{"formula": "bare Ti(0001)", "case": "C atom (in C5HF4O2; bonded to 2 C and O) of reacted hexafluoroacetylacetone (enol) (split into C5HF4O2 (on Ti), 2 × F (on Ti) and H (on Ti)), coverage 0.84 per nm²", "xc": "r2SCAN+rVV10", "remark": "other products may be lower", "shortest C–C bond [angstrom]": 1.33, "longest C-C bond distance [angstrom]": 1.48, "C–O bond length [angstrom]": 1.38, "vertical offset Δz from the highest non-H atom of the pre-adsorption surface [angstrom]": 2.4}